Computed values

Eu2SeTe (space group P4/mmm, no. 123)
functional: MACE-MPA-0 (machine-learned potential)
incompressibility: 41 GPa

IrNi3Si2 (space group P-3m1, no. 164)
functional: PET-OMat-S (machine-learned potential)
incompressibility: 228 GPa

Li8GeO6 (space group R-3, no. 148)
functional: SevenNet-l3i5 (machine-learned potential)
incompressibility: 95 GPa

ScInN2 (space group R-3m, no. 166)
functional: LDA
incompressibility: 210 GPa

CoCu2Ti (space group P4mm, no. 99)
functional: PET-OMat-S (machine-learned potential)
incompressibility: 148 GPa

lanthanum yttrium sulfide (LaYS3) (space group P3m1, no. 156)
functional: LDA
incompressibility: 73 GPa

MoFe2Al (space group Fm-3m, no. 225)
functional: SevenNet-l3i5 (machine-learned potential)
incompressibility: 232 GPa

ScTaC2 (space group Fd-3m, no. 227)
functional: PBEsol
incompressibility: 248 GPa

Al3P2As (space group P3m1, no. 156)
functional: PBEsol
incompressibility: 82 GPa

molybdenum (Mo)
functional: r²SCAN
incompressibility: 272 GPa
experimental value: bulk modulus = 262.6 GPa (bcc, 298 K)

WTiV2O8 (space group Cmmm, no. 65)
functional: PET-OMat-S (machine-learned potential)
incompressibility: 196 GPa

Rb2InGaSe4 (space group I-42m, no. 121)
functional: PET-OMat-S (machine-learned potential)
incompressibility: 19 GPa

NiPt (space group Pm-3m, no. 221), at 1.5 GPa
functional: EAM (force field)
incompressibility: 217 GPa

Y4HfZrO10 (space group Amm2)
functional: SevenNet-0 (machine-learned potential)
incompressibility: 141 GPa

InAlPAs (space group P3m1, no. 156)
functional: PBE+D3
incompressibility: 65 GPa

W3TaO8 (space group P2/m, no. 10)
functional: PET-OMAD-S (machine-learned potential)
incompressibility: 280 GPa

L12 TiPt3 (space group Pm-3m, no. 221), on the lattice of TiAl3
functional: EAM (force field)
incompressibility: 100 GPa

LaAg3Si2 (space group P6/mmm)
functional: PET-OMAD-S (machine-learned potential)
incompressibility: 93 GPa

TaSe4 (space group P4/mcc, no. 124)
functional: PET-OMat-S (machine-learned potential)
incompressibility: 48 GPa

ZrNi3 (space group Pm-3m, no. 221)
functional: r2SCAN+rVV10
incompressibility: 189 GPa

magnesium germanium nitride (MgGeN2) (space group P3m1, no. 156)
functional: PBEsol
incompressibility: 139 GPa

chalcopyrite lithium gallium selenide
functional: PET-OMat-S (machine-learned potential)
incompressibility: 35 GPa

In2Ga2Se3Te (space group Cm)
functional: PBE+D3(BJ)
incompressibility: 28 GPa

ScIn2AlO6 (space group R3, no. 146)
functional: SevenNet-l3i5 (machine-learned potential)
incompressibility: 170 GPa